Calculated properties

compound, space group, system, method, remark, defect formation energy [eV]
Ga6Al2N5As3, "P1, no. 1", "neutral interstitial H, 32-atom cell, μi = μi(pure element)", HSE06, doubtful: it includes the strain energy of another functional's geometry, 0.66